Simulation summary

Within r2SCAN+rVV10, a slab model of the orthorhombic Pca21 HfO2 (101) surface (free-standing, 8 cation layers) (unpassivated film, in-plane lattice biaxially strained by +1.5%, c is the polar axis) (remark: this method missed its lab check; it may have no barrier to the lower form; only metastable) is found to have an interlayer relaxation between cation layers 1 and 2 relative to the bulk (numbered from the positive polar surface) of -28.3 %, an interlayer relaxation between cation layers 2 and 3 relative to the bulk (numbered from the positive polar surface) of 15.4 %, an interlayer relaxation between cation layers 3 and 4 relative to the bulk (numbered from the positive polar surface) of -7.7 %, an interlayer relaxation between cation layers 4 and 5 relative to the bulk (numbered from the positive polar surface) of 1.8 %, an interlayer relaxation between cation layers 5 and 6 relative to the bulk (numbered from the positive polar surface) of 1.6 % and an interlayer relaxation between cation layers 6 and 7 relative to the bulk (numbered from the positive polar surface) of 7.4 %.